At the ωB97X-D3(BJ) level, the gas-phase addition Mo((CH3)3CN)2Cl2 + N2H4 → Mo((CH3)3CNH)((CH3)3CN)(NH2NH)Cl2 shows a Hirshfeld charge q_Mo in reactant 1 of 0.70 e, a length of the reacting H–N bond in the second reactant of 1.02 angstrom and a Mayer bond order in reactant 2 of the H–N bond involved in the reaction of 0.99.